PtGaSi, (101) film, about 10 Å thick (on the ordered crystal's own axes), with Sn for the outermost Ga by DFT-r2SCAN → E_vac − EF 4.53 eV
monoclinic Ag7Au3 (No. 12), (110) surface plane, 7.8 Å thick film by DFT (LDA) → E_vac − EF 4.52 eV
RuSn (Pm-3m), (110) surface, 9.0 Å film by DFT-PBEsol (remark: doubtful) → E_vac − EF 4.68 eV
Hf2Ta3 (C2/m), (001) surface, 8.7 Å film by DFT-r2SCAN → E_vac − EF 3.39 eV